Simulation summary

W2SnS3Se3 (Cm) (-1.6% biaxial strain in the (001) plane) was studied in r²SCAN+D3(BJ), where its longest center-to-vertex distance in the S coordination polyhedron equals 2.618 Å and its lattice strain Δd/d0 of the (001) planes equals 0.996 %.

Within r²SCAN+D3(BJ), Sb4O2S2TeSe (Cm) (-1% uniaxial strain along [010]) is found to have a longest center-to-vertex distance in the S coordination polyhedron of 2.438 Å and an average Poisson strain of 0.176 %.

Within GGA-PBEsol, InGaSTe (Pm) (-1% biaxial strain in the (001) plane) is found to have a longest center-to-vertex distance in the S coordination polyhedron of 2.564 Å and a lattice strain Δd/d0 of the (001) planes of 0.490 %.

Within r²SCAN, herzenbergite (SnS) (-2% biaxial strain in the (100) plane) is found to have a longest center-to-vertex distance in the S coordination polyhedron of 2.635 Å and a lattice strain Δd/d0 of the (100) planes of 1.399 %.

BaScLiSSe2 (Cmcm) (+2% biaxial strain in the (100) plane) was studied in r²SCAN, where its longest center-to-vertex distance in the S coordination polyhedron equals 2.687 Å and its lattice strain Δd/d0 of the (100) planes equals -1.121 %.

ZnGa2STe2Se (P1) (-1.6% biaxial strain in the (100) plane) was studied in r²SCAN, where its longest center-to-vertex distance in the S coordination polyhedron equals 2.374 Å and its lattice strain Δd/d0 of the (100) planes equals 1.252 %.

Within HSE, Mg2Zn2S3Te (Amm2) (at 2 GPa) is found to have a longest center-to-vertex distance in the S coordination polyhedron of 2.490 Å and a relative volume variation of -3.220 %.